Computed values

27R-SiC (under uniaxial strain of -2% in the [0001] direction) was studied in Tersoff (force field), where its energy relative to the unstrained cell equals 7.010 meV/atom and its uniaxial stress, positive in tension equals -10.90 GPa.

sphalerite-type CdTe (under uniaxial strain of +1.5% in the [110] direction) was studied in PBEsol+D3(BJ), where its energy relative to the unstrained cell equals 0.859 meV/atom and its uniaxial stress, positive in tension equals 0.570 GPa.

Zn3Ca2SrBa6 in Cmm2 (ε_biax = +1.5% in the (001) plane) was studied in r2SCAN+rVV10 (remark: doubtful), where its energy relative to the unstrained cell equals 2.041 meV/atom.

Within GFN1-xTB (tight binding), B4P3Sb in P3m1 (+1% uniaxial strain along [1-100]) is found to have an energy relative to the unstrained cell of 1.247 meV/atom and a uniaxial stress, positive in tension of 3.029 GPa.

Within DFT (PBEsol), CdBe7S5Se3 in P3m1 (+1% biaxial strain in the (0001) plane) is found to have an energy relative to the unstrained cell of 1.812 meV/atom and a mean in-plane stress, positive in tension of 1.751 GPa.

AuTa4 in Fmmm (-3% biaxial strain parallel to (010), zero out-of-plane strain) was studied in EAM (force field) (remark: doubtful: it relaxed to a cell whose proportions differ from the given one's by over 8%), where its energy relative to the unstrained cell equals 41.90 meV/atom and its mean in-plane stress, positive in tension equals -13.24 GPa.

ZnCdMg2O4 in I-42m (ε_biax = +0.8% in the (001) plane) was studied in r2SCAN meta-GGA, where its energy relative to the unstrained cell equals 0.408 meV/atom and its mean in-plane stress, positive in tension equals 0.628 GPa.

Within MS1, Mg3BN3 in P4/mmm (under uniaxial strain of +2.4% in the [110] direction) is found to have an energy relative to the unstrained cell of 2.262 meV/atom and a uniaxial stress, positive in tension of 2.950 GPa.

Within PET-MAD-S 1.6+D3(BJ) (machine-learned potential), Be2RbF5 in C2 (+4.5% shear, axes [010] and [100]) is found to have an energy relative to the unstrained cell of 1.698 meV/atom and a shear stress of 0.930 GPa.

Within PBEsol+D3, Al3PSb2 in Imm2 (ε_biax = +3% in the (001) plane) is found to have an energy relative to the unstrained cell of 12.42 meV/atom and a mean in-plane stress, positive in tension of 2.469 GPa.

Within HSE06 hybrid DFT, PdCoNb4Ti6 in I4/mmm (ε_biax = +1.5% in the (110) plane) (remark: doubtful) is found to have an energy relative to the unstrained cell of -1.959 meV/atom.

Within SevenNet-0 (machine-learned potential), MgK2GeSe4 in I-42m (ε_biax = +3.6% in the (110) plane) is found to have an energy relative to the unstrained cell of 8.278 meV/atom and a mean in-plane stress, positive in tension of 1.259 GPa.

MgSbO2F in P21/m (uniaxial ε_[001] = +2%, ε_⊥ = 0) was studied in r2SCAN+rVV10+SOC, where its energy relative to the unstrained cell equals 2.410 meV/atom and its uniaxial stress, positive in tension equals 2.907 GPa.

Within DFT (PBEsol), BaSrAg4Ge2Si2 in Amm2 (+4.5% biaxial strain in the (001) plane) (remark: doubtful) is found to have an energy relative to the unstrained cell of 26.42 meV/atom.

Hg4Cd2STe5 in P3m1 (under uniaxial strain of +1.5% in the [1-100] direction) was studied in SOGGA, where its energy relative to the unstrained cell equals 0.679 meV/atom and its uniaxial stress, positive in tension equals 0.527 GPa.

PbSnSSe in R3m (+2.4% biaxial strain in the (0001) plane) was studied in SOGGA, where its energy relative to the unstrained cell equals 6.741 meV/atom and its mean in-plane stress, positive in tension equals 1.749 GPa.

Within SG4, zinc-blende AlAs (ε_biax = -1.5% in the (001) plane) is found to have an energy relative to the unstrained cell of 3.542 meV/atom and a mean in-plane stress, positive in tension of -1.661 GPa.

ordered Cd0.5Mg0.5S in Pmn21 (under uniaxial strain of +2.4% in the [001] direction) was studied in DFT (PBEsol), where its energy relative to the unstrained cell equals 1.231 meV/atom and its uniaxial stress, positive in tension equals 0.728 GPa.

h-BN in P63/mmc (+4.5% shear, axes [0001] and [1-100]) was studied in DFT-LDA, where its energy relative to the unstrained cell equals 0.355 meV/atom and its shear stress equals 0.284 GPa.

Within PET-MAD-S 1.6 (machine-learned potential), Hf2Si in I4/mcm (uniaxial ε_[110] = +2%, ε_⊥ = 0) is found to have an energy relative to the unstrained cell of 5.257 meV/atom and a uniaxial stress, positive in tension of 4.512 GPa.

Within SOGGA, BaSi2 in P4332 (+2.4% biaxial strain in the (001) plane, other dimensions held) is found to have an energy relative to the unstrained cell of 10.97 meV/atom and a mean in-plane stress, positive in tension of 2.930 GPa.

Within MACE-MPA-0 (machine-learned potential), CaV2O6 in C2/m (-1% uniaxial strain along [001]) (remark: doubtful: it relaxed to a cell whose proportions differ from the given one's by over 8%) is found to have an energy relative to the unstrained cell of 0.227 meV/atom and a uniaxial stress, positive in tension of -0.449 GPa.

Within PET-MAD-S 1.6 (machine-learned potential), Li2Ga in Cmcm (+2% uniaxial strain along [010], other dimensions held) is found to have an energy relative to the unstrained cell of 0.853 meV/atom and a uniaxial stress, positive in tension of 0.855 GPa.

Within MACE-MPA-0+D3(BJ) (machine-learned potential), InLaO3 in P63/mmc (under uniaxial strain of -1% in the [11-20] direction) is found to have an energy relative to the unstrained cell of 0.605 meV/atom and a uniaxial stress, positive in tension of -1.226 GPa.